Calculated properties

Crystal & System & Theory & Remark & Result \\
\hline
aqueous oxidation of the Si-H bond of Si(OH)3-H by peracetic acid with HF & multi-step oxidation pathway, 3 extra explicit waters, 1 mol L⁻¹ pre-associated etchant & LC-ωPBE-D3(BJ)/SMD//B3LYP-D4 & this method missed its lab check & ΔGRC relative to isolated reactants (T = 25 °C) 14.1 kJ mol⁻¹; ΔG‡(TS1) relative to separated reactants (Si–O formation + 2 H transfers, 25 °C) 66.1 kJ mol⁻¹; free energy of the adduct intermediate relative to the isolated reactants at 25 °C 63.4 kJ mol⁻¹; G_rel of TS2 (H–O formation, Si–H and O–O scission, 25 °C, zero at isolated reactants) 119.0 kJ mol⁻¹; ΔG(separated reactants → product complex) at 25 °C -458.7 kJ mol⁻¹ \\
H₃PO₄ attack on a WO₂(OH)-OWO₂OH cluster representing WO₃ with W–O bond rupture in aqueous medium & 4 extra explicit H2O, [etchant] = 1 M, incoming ligand coordinates to the metal first & LC-ωPBE-D3(BJ)/SMD//B3LYP-D4 & this method missed its lab check; includes the metal's uptake of water; the metal may hold too few waters; forms with a further bridge, which can be much lower, were left out & ΔGRC relative to isolated reactants (T = 25 °C) -59.0 kJ mol⁻¹; ΔG of the first intermediate (bond unbroken, new non-aqua ligand on the metal) vs. separated reactants at 25 °C -24.3 kJ mol⁻¹; G(TS2) − G(separated reactants) for H transfer at 25 °C -14.7 kJ mol⁻¹; relative Gibbs energy ΔG of INT2 (bond uncleaved, incoming non-water group bound to the metal, 25 °C, separated reactants as zero) -54.3 kJ mol⁻¹; ΔG(separated reactants → H-transfer TS3) at 25 °C -25.8 kJ mol⁻¹; Gibbs free energy of the third intermediate (bond intact, new non-water ligand on the metal) relative to the separated reactants at 25 °C -47.1 kJ mol⁻¹ \\
Ga–N bond cleavage in GaCl₂(H₂O)-NHGa(OH)₂(H₂O) (a cluster model of GaN) by HF₂⁻ in aqueous solution & 3 extra explicit H2O, [etchant] = 1 M, incoming ligand coordinates to the metal first & LC-ωPBE-D3(BJ)/SMD//B3LYP-D4 & this method missed its lab check; includes the metal's uptake of water; the metal may hold too few waters; forms with a further bridge, which can be much lower, were left out & ΔGRC relative to isolated reactants (T = 25 °C) 0.6 kJ mol⁻¹; G(TS1) − G(separated reactants) for Ga–F formation at 25 °C 26.4 kJ mol⁻¹; ΔG of the first intermediate (bond unbroken, new non-aqua ligand on the metal) vs. separated reactants at 25 °C 1.5 kJ mol⁻¹; Gibbs free energy change from the free reactants to the second transition state (formation of the Ga–F bond and 2 hydrogen transfers) at 25 °C 15.3 kJ mol⁻¹; relative Gibbs energy ΔG of INT2 (bond uncleaved, incoming non-water group bound to the metal, 25 °C, separated reactants as zero) -6.0 kJ mol⁻¹; ΔG(separated reactants → Ga-N cleavage TS3) at 25 °C 47.7 kJ mol⁻¹ \\
NH₃-aided aqueous reaction of water with the SiO₂ model cluster Si(OSiH₃)₃-OSiH₃ that breaks the Si–O bond & plus 3 explicit H2O, etchant conc. 1 M, proceeding associatively & ωB97M-V/C-PCM//B3LYP-D4 & this method missed its lab check & ΔGRC relative to isolated reactants (T = 25 °C) 39.4 kJ mol⁻¹; G(TS1) − G(separated reactants) for Si–O bond formation with H transfer at 25 °C 74.1 kJ mol⁻¹; free energy of the adduct intermediate relative to the isolated reactants at 25 °C 38.7 kJ mol⁻¹; ΔG_TS2 relative to the free reactants (Si-O breaking, T = 25 °C) 76.3 kJ mol⁻¹; ΔG(separated reactants → product complex) at 25 °C 25.1 kJ mol⁻¹ \\
the aqueous cleavage of the Ge-O bond of Ge(OH)3-OSiH3 (a cluster model of SiGe's oxide) by water & no further explicit waters, etchant at 1 mol/L, direct path with no adduct & ωB97M-V/SMD//B3LYP-D4 & this method missed its lab check & ΔGRC relative to isolated reactants (T = 25 °C) 11.9 kJ mol⁻¹; ΔGTS (relative to separated reactants, Ge-O formation, Ge-O cleavage, H transfer, T = 25 °C) 106.5 kJ mol⁻¹; ΔG(separated reactants → product complex) at 25 °C 24.5 kJ mol⁻¹ \\
Ge–Si bond oxidation reaction between Ge(OH)₃-SiH₃ (cluster representation of SiGe) and the aqueous H₂O₂/HF system & multi-step oxidation pathway, 3 extra explicit waters, 1 mol L⁻¹ pre-associated etchant & PBE0-D3(BJ)/SMD//B3LYP-D4 & this method missed its lab check & ΔGRC relative to isolated reactants (T = 25 °C) 8.4 kJ mol⁻¹; ΔG‡(TS1) relative to separated reactants (Si–F formation + 2 H transfers, 25 °C) 44.1 kJ mol⁻¹; Gibbs free energy of the first intermediate (bond intact) relative to the separated reactants at 25 °C 11.4 kJ mol⁻¹; free energy of INT2 (bond broken, no replacement group bound) with respect to the isolated reactants at 25 °C 17.0 kJ mol⁻¹; relative free energy of intermediate 3 with respect to the isolated reactants (bond broken and not replaced, at 25 °C) -12.2 kJ mol⁻¹; Gibbs energy of the fourth transition state relative to the separated reactants (Ge-O forms, O-O breaks and 2 H transfers, 25 °C) 56.1 kJ/mol \\
HF-mediated Si–N bond breaking with H₃O⁺ participation in the SiH(OH)₂-NHSiH₃ cluster model of SiN_x in aqueous media & with 3 extra water molecules treated explicitly, 1 mol L⁻¹ preassembled etchant, via an associative pathway & ωB97M-V/C-PCM//B3LYP-D4 & this method missed its lab check & ΔGRC relative to isolated reactants (T = 25 °C) 7.9 kJ mol⁻¹ \\
aqueous cleavage of the Si-N bond of Si(SiH3)3-NHSiH3 (a cluster model of silicon-rich nitride) by acid hydrolysis with H3O⁺ & plus 3 explicit H2O, etchant conc. 1 M, proceeding associatively & ωB97M-V/SMD//B3LYP-D4 & this method missed its lab check & ΔGRC relative to isolated reactants (T = 25 °C) 23.8 kJ mol⁻¹; free energy of the adduct intermediate relative to the isolated reactants at 25 °C 31.0 kJ mol⁻¹; ΔG(separated reactants → product complex) at 25 °C -17.4 kJ mol⁻¹ \\
wet-etch step in which H₃PO₄ in water breaks the Si-C bond of the SiC or SiCO model cluster SiF₃-CH₂SiH₃ & plus 3 explicit H2O, etchant conc. 1 M, proceeding associatively & LC-ωPBE-D3(BJ)/SMD//B3LYP-D4 & this method missed its lab check & ΔGRC relative to isolated reactants (T = 25 °C) 31.5 kJ mol⁻¹; Gibbs energy of the first transition state relative to the separated reactants (2 Si-O bonds form, 25 °C) 82.4 kJ/mol; free energy of the adduct intermediate relative to the isolated reactants at 25 °C 55.6 kJ mol⁻¹; ΔG_TS2 relative to the free reactants (Si-C breaking with H transfer, T = 25 °C) 147.0 kJ mol⁻¹; ΔG(separated reactants → product complex) at 25 °C -58.2 kJ mol⁻¹ \\
aqueous cleavage of the Si-As bond of SiF3-AsH2 (a cluster model of arsenic-doped silicon) by HF & plus 3 explicit H2O, etchant conc. 1 M, proceeding associatively & LC-ωPBE-D3(BJ)/SMD//B3LYP-D4 & this method missed its lab check & ΔGRC relative to isolated reactants (T = 25 °C) 38.1 kJ mol⁻¹; free-energy difference at 25 °C (first intermediate, an adduct, minus separated reactants) 8.4 kJ mol⁻¹; Gibbs free energy of TS2 (Si–O bond formation) relative to the separated reactants at 25 °C 43.4 kJ mol⁻¹; free energy of intermediate 2 (an adduct) with respect to the isolated reactants at 25 °C 39.5 kJ mol⁻¹; Gibbs free energy of TS3 (Si-As bond cleavage and H transfer) relative to the separated reactants at 25 °C 35.5 kJ mol⁻¹ \\
aqueous Si–Ge oxidation reaction between H₂O₂ and the Si(GeH₃)(OH)₂–GeH₃ molecular cluster model of SiGe & microsolvated with 1 extra H2O, 1 mol·L⁻¹ etchant, oxidation in several steps & r2SCAN-D4/SMD//B3LYP-D4 & this method missed its lab check & ΔGRC relative to isolated reactants (T = 25 °C) 18.4 kJ mol⁻¹; ΔG‡(TS1) relative to separated reactants (Si–O formation + 2 H transfers, 25 °C) 83.2 kJ mol⁻¹; free energy of the adduct intermediate relative to the isolated reactants at 25 °C 53.9 kJ mol⁻¹; relative free energy ΔG of transition state 2 (H transfer accompanying Ge–O formation and rupture of Si–Ge and O–O) at 25 °C with the separated reactants taken as zero 43.5 kJ mol⁻¹; ΔG(separated reactants → product complex) at 25 °C -453.1 kJ mol⁻¹ \\
NH₃-aided aqueous reaction of water with the In₂O₃ model cluster In(OH)₂(H₂O)-OIn(OH)₂(H₂O) that breaks the In–O bond & hydrolysis reaction, 3 additional explicit waters, etchant concentration 1 mol/L & ωB97M-V/C-PCM//B3LYP-D4 & this method missed its lab check; includes the metal's uptake of water; the metal may hold too few waters; forms with a further bridge, which can be much lower, were left out & ΔGRC relative to isolated reactants (T = 25 °C) -79.5 kJ mol⁻¹; ΔG(separated reactants → product complex) at 25 °C -34.8 kJ mol⁻¹ \\